Calculated properties

Crystal  Symmetry  System  Theory  Remark  E_surf [J/m^2]
Sc4PtNi3 (11-20)  R-3m  11.2 Å thick layer  HSE12s  doubtful: it includes the strain energy of another functional's geometry  1.36
AuCu (101)  I41/amd  10.3 Å thick layer  HSE06  doubtful: it includes the strain energy of another functional's geometry  1.32
Ti4CuSi4 (010)  C2/m  7.2 Å thick layer  PBEsol  -  2.60
KCaSbI6 (11-20)  P312  7.8 Å thick layer  r2SCAN  -  0.16
TiTa6W5 (001)  Immm  13.6 Å thick layer  EAM (force field)  -  2.29
Zr2CrN3 (010)  Immm  9.0 Å thick layer  MACE-MPA-0 (machine-learned potential)  -  1.31
LiBiF4  I41/a  (001) surface, 5.6 Å film  PBEsol  -  0.56
ordered Ga0.75Al0.25P0.75Sb0.25 (11-20)  R3m  9.9 Å thick layer  MACE-MPA-0 (machine-learned potential)  -  0.57